{"formula": "monoclinic Ca2Au2Al(100) surface", "sg": "C2/c", "case": "9.8 Å film", "xc": "HSE06", "remark": "doubtful", "work function φ [eV]": 2.80}
{"formula": "monoclinic Pt2Pd4In(110) surface", "sg": "C2/m", "case": "10.7 Å film", "xc": "mBEEF", "work function φ [eV]": 4.85}
{"formula": "tetragonal Sr3MgIn2(110) surface", "sg": "P4/mmm", "case": "11.5 Å film", "xc": "HSE06", "work function φ [eV]": 2.82}
{"formula": "tetragonal ScZrRuGa(110) surface", "sg": "P4mm", "case": "6.9 Å film", "xc": "r²SCAN+SOC", "work function φ [eV]": 4.16}